{"formula": "Li3H3I2ClBr3", "sg": "Cm", "xc": "r2SCAN", "mean Cl NN distance [Å]": 1.297, "mean I NN distance [Å]": 1.643}
{"formula": "TlGaCl5F", "sg": "P1", "xc": "r2SCAN", "mean Cl NN distance [Å]": 2.388}